Simulation summary

Formula & Case & Functional & Remark & Result \\
\hline
amorphous indium-zinc oxide (1:2 In:Zn) & Zn atom (bonded to 5 O; 2.53 Å from the defect) at interstitial H (charge +1; as a hydroxyl; nearest metals Zn at 2.4 Å, Zn at 2.5 Å, Zn at 2.6 Å, Zn at 2.7 Å and In at 2.7 Å) & HSE06 on r2SCAN geometries & such values missed their lab check; a learned potential made the glass & ⁶⁷Zn NQCC (C_Q) 22.8 MHz \\
amorphous indium-zinc oxide (1:3 In:Zn) & Zn atom (bonded to 4 O; 2.83 Å from the defect) at an O vacancy (charge 0; the missing O was bonded to 2 In and 1 Zn; nearest metals In at 2.0 Å, In at 2.1 Å, Zn at 2.6 Å, Zn at 2.8 Å and Zn at 3.4 Å) & LAK on r2SCAN geometries & such values missed their lab check; a learned potential made the glass; it may ionize in a larger cell & ⁶⁷Zn NQCC (C_Q) 45.5 MHz \\
amorphous gallium-zinc oxide (2:1 Ga:Zn) & Zn atom (bonded to 4 O at 1.89 to 1.99 Å), quenched structure 4, no defects & LAK on r2SCAN geometries & such values missed their lab check; a learned potential made the glass & ⁶⁷Zn NQCC (C_Q) 19.2 MHz \\
a-In–Ga–Zn–O with cation ratio In:Ga:Zn = 1:1:2 & Zn atom (bonded to 3 O; to 4 O without the defect; 2.26 Å from the defect) at an O vacancy (charge 0; the missing O was bonded to 1 Ga and 3 Zn; nearest metals Ga at 1.4 Å, Zn at 1.7 Å, Zn at 1.7 Å, Zn at 2.3 Å and Zn at 3.3 Å) & LAK on r2SCAN geometries & such values missed their lab check; a learned potential made the glass & ⁶⁷Zn NQCC (C_Q) 44.6 MHz \\
amorphous In-Ga-Zn oxide (In:Ga:Zn = 2:1:2) & Zn atom (bonded to 4 O at 1.94 to 2.05 Å) (the lower in coupling of 2 such), defect-free, quenched sample 5 & r2SCAN with semicore states & such values missed their lab check; a learned potential made the glass & ⁶⁷Zn NQCC (C_Q) 14.4 MHz \\
amorphous indium-zinc oxide (1:5 In:Zn) & Zn atom (with a share of the trapped electrons; neighbours O at 1.97, 2.04 and 2.16 Å; nearest metal In at 2.61 Å; 3.68 Å from the defect) at an O vacancy holding one H (charge -1; as H on metal; the missing O was bonded to 2 In and 2 Zn; nearest metals Zn at 1.8 Å, In at 2.3 Å, In at 2.4 Å, Zn at 2.7 Å and Zn at 3.6 Å) & LAK on r2SCAN geometries & such values missed their lab check; a learned potential made the glass; it may ionize in a larger cell; metals trap two of the electrons, and in HSE06 such forms are almost never as stable as charge +1; the sign means little, as η is near 1 & ⁶⁷Zn NQCC (C_Q) 12.3 MHz; asymmetry ηQ of the quadrupole coupling tensor 0.98 \\
amorphous In-Ga-Zn oxide (In:Ga:Zn = 1:3:6) & Zn atom (bonded to 4 O; 2.65 Å from the defect) at interstitial H (charge +1; as a hydroxyl; nearest metals Zn at 2.3 Å, Zn at 2.4 Å, Ga at 2.5 Å, Zn at 2.6 Å and Ga at 2.7 Å) & LAK on r2SCAN geometries & such values missed their lab check; a learned potential made the glass & ⁶⁷Zn NQCC (C_Q) 28.7 MHz \\
a-In–Ga–Zn–O with cation ratio In:Ga:Zn = 2:1:3 & Zn atom (bonded to 4 O; 3.18 Å from the defect) at interstitial H (charge -1; as a hydroxyl; nearest metals Zn at 2.5 Å, Zn at 2.5 Å, In at 2.7 Å, Ga at 2.7 Å and Zn at 3.2 Å) & r²SCAN & such values missed their lab check; a learned potential made the glass; it may ionize in a larger cell; metals trap two of the electrons, and in HSE06 such forms are almost never as stable as charge +1 & ⁶⁷Zn NQCC (C_Q) 23.2 MHz; asymmetry ηQ of the quadrupole coupling tensor 0.30 \\
amorphous gallium-zinc oxide (1:5 Ga:Zn) & Zn atom (bonded to 3 O and 1 H; to 4 O without the defect; 1.72 Å from the defect) at interstitial H (charge -1; as H on metal; nearest metals Zn at 1.6 Å, Zn at 1.7 Å, Zn at 3.1 Å, Zn at 3.5 Å and Ga at 3.5 Å) & r²SCAN & such values missed their lab check; a learned potential made the glass; usually not the lowest form at this charge; includes a lasting rearrangement of the glass & ⁶⁷Zn NQCC (C_Q) 25.3 MHz; asymmetry ηQ of the quadrupole coupling tensor 0.51 \\
amorphous Ga-Zn oxide (Ga:Zn = 1:1) & Zn atom (bonded to 3 O and 1 H; to 4 O without the defect; 2.10 Å from the defect) at an O vacancy holding one H (charge +1; as H on metal; the missing O was bonded to 1 Ga and 3 Zn; nearest metals Ga at 1.9 Å, Zn at 2.1 Å, Zn at 2.7 Å, Ga at 2.8 Å and Zn at 3.1 Å) & HSE06 on r2SCAN geometries & such values missed their lab check; a learned potential made the glass & ⁶⁷Zn NQCC (C_Q) 49.6 MHz \\
InGaZnO4 in the amorphous state & Zn atom (bonded to 4 O; 2.63 Å from the defect) at an O vacancy holding one H (charge -1; as H on metal; the missing O was bonded to 1 In and 2 Ga; nearest metals Ga at 1.7 Å, Ga at 1.8 Å, In at 2.4 Å, Zn at 2.8 Å and Zn at 3.2 Å) & HSE06 on r2SCAN geometries & such values missed their lab check; a learned potential made the glass; metals trap two of the electrons, and in HSE06 such forms are almost never as stable as charge +1; the sign means little, as η is near 1 & ⁶⁷Zn NQCC (C_Q) -29.2 MHz \\
amorphous indium-zinc oxide (1:1 In:Zn) & Zn atom (bonded to 4 O; 3.16 Å from the defect) at an O vacancy with one H 3.6 Å away (charge -1; as H on metal; the missing O was bonded to 1 In and 3 Zn; the metals nearest to the vacant site are In at 2.0 Å, Zn at 2.1 Å, In at 2.4 Å, In at 2.6 Å and Zn at 3.1 Å) & r²SCAN & such values missed their lab check; a learned potential made the glass; it may ionize in a larger cell; metals trap two of the electrons, and in HSE06 such forms are almost never as stable as charge +1 & ⁶⁷Zn NQCC (C_Q) 17.3 MHz; asymmetry ηQ of the quadrupole coupling tensor 0.57 \\
a-In–Ga–Zn–O with cation ratio In:Ga:Zn = 4:1:1 & Zn atom (bonded to 4 O; 3.96 Å from the defect) at an O vacancy holding one H (charge +1; as H on metal; the missing O was bonded to 2 In and 1 Ga; nearest metals Ga at 1.7 Å, In at 2.4 Å, In at 2.6 Å, In at 3.3 Å and In at 3.6 Å) & HSE06 on r2SCAN geometries & such values missed their lab check; a learned potential made the glass & ⁶⁷Zn NQCC (C_Q) 9.4 MHz \\
amorphous gallium-zinc oxide (1:2 Ga:Zn) & Zn atom (bonded to 4 O; 3.98 Å from the defect) at an O vacancy (charge +2; the missing O was bonded to 1 Ga and 2 Zn; nearest metals Zn at 2.4 Å, Ga at 2.4 Å, Zn at 3.0 Å, Zn at 3.2 Å and Zn at 3.5 Å) & LAK on r2SCAN geometries & such values missed their lab check; a learned potential made the glass & ⁶⁷Zn NQCC (C_Q) 28.3 MHz \\
amorphous indium-zinc oxide (2:1 In:Zn) & Zn atom (bonded to 4 O; 3.00 Å from the defect) at interstitial H (charge -1; as H on metal; nearest metals In at 1.9 Å, In at 2.0 Å, Zn at 2.5 Å, Zn at 2.8 Å and In at 3.0 Å) & HSE06 on r2SCAN geometries & such values missed their lab check; a learned potential made the glass; usually not the lowest form at this charge & ⁶⁷Zn NQCC (C_Q) 32.8 MHz \\
a-In–Ga–Zn–O with cation ratio In:Ga:Zn = 2:3:1 & Zn atom (bonded to 5 O at 1.88 to 2.50 Å), quenched structure 4, no defects & r2SCAN with semicore states & such values missed their lab check; a learned potential made the glass & ⁶⁷Zn NQCC (C_Q) -24.5 MHz \\
a-In–Ga–Zn–O with cation ratio In:Ga:Zn = 5:1:6 & Zn atom (bonded to 4 O; 2.92 Å from the defect) at interstitial H (charge -1; as a hydroxyl; nearest metals Zn at 2.4 Å, In at 2.4 Å, Zn at 2.4 Å, In at 2.5 Å and Zn at 2.9 Å) & HSE06 on r2SCAN geometries & such values missed their lab check; a learned potential made the glass; the structure isn't a minimum in HSE06; it may ionize in a larger cell; metals trap two of the electrons, and in HSE06 such forms are almost never as stable as charge +1 & ⁶⁷Zn NQCC (C_Q) -16.7 MHz \\
a-In–Ga–Zn–O with cation ratio In:Ga:Zn = 1:1:4 & Zn atom (with a share of the trapped electrons; neighbours O at 1.86 and 2.01 Å; H at 2.00 Å; nearest metal In at 2.57 Å; 2.0 Å from the defect) at an O vacancy holding one H (charge -1; as H on metal; the missing O was bonded to 1 In and 3 Zn; nearest metals Zn at 1.7 Å, Zn at 1.9 Å, Zn at 2.0 Å, In at 2.4 Å and Zn at 3.6 Å) & r²SCAN & such values missed their lab check; a learned potential made the glass; it may ionize in a larger cell; metals trap two of the electrons, and in HSE06 such forms are almost never as stable as charge +1; includes a lasting rearrangement of the glass & ⁶⁷Zn NQCC (C_Q) -29.1 MHz; asymmetry ηQ of the quadrupole coupling tensor 0.71 \\
a-In–Ga–Zn–O with cation ratio In:Ga:Zn = 5:1:3 & Zn atom (bonded to 4 O at 1.91 to 2.15 Å), quenched structure 5, no defects & r2SCAN with semicore states & such values missed their lab check; a learned potential made the glass & ⁶⁷Zn NQCC (C_Q) -33.8 MHz \\
a-In–Ga–Zn–O with cation ratio In:Ga:Zn = 1:4:1 & Zn atom (bonded to 4 O at 1.92 to 2.05 Å), quenched structure 6, no defects & r2SCAN with semicore states & such values missed their lab check; a learned potential made the glass & ⁶⁷Zn NQCC (C_Q) 23.9 MHz \\
a-In–Ga–Zn–O with cation ratio In:Ga:Zn = 4:2:3 & Zn atom (bonded to 3 O; to 4 O without the defect; 1.73 Å from the defect) at an O vacancy with one H 2.2 Å away (charge -1; as H on metal; the missing O was bonded to 2 In and 2 Ga; the metals nearest to the vacant site are In at 1.5 Å, Zn at 1.7 Å, In at 2.3 Å, Ga at 2.8 Å and Ga at 3.7 Å) & LAK on r2SCAN geometries & such values missed their lab check; a learned potential made the glass; metals trap two of the electrons, and in HSE06 such forms are almost never as stable as charge +1; the sign means little, as η is near 1 & ⁶⁷Zn NQCC (C_Q) 20.8 MHz \\
amorphous gallium-zinc oxide (5:1 Ga:Zn) & Zn atom (bonded to 4 O; 3.19 Å from the defect) at interstitial H (charge -1; as a hydroxyl; nearest metals Ga at 2.5 Å, Ga at 2.8 Å, Ga at 2.8 Å, Ga at 2.8 Å and Zn at 3.2 Å) & r²SCAN & such values missed their lab check; a learned potential made the glass; metals trap two of the electrons & ⁶⁷Zn NQCC (C_Q) 14.2 MHz; asymmetry ηQ of the quadrupole coupling tensor 0.22 \\
a-In–Ga–Zn–O with cation ratio In:Ga:Zn = 3:1:1 & Zn atom (bonded to 4 O at 1.95 to 2.07 Å), quenched structure 5, no defects & r2SCAN with semicore states & such values missed their lab check; a learned potential made the glass; the sign means little, as η is near 1 & ⁶⁷Zn NQCC (C_Q) -19.1 MHz \\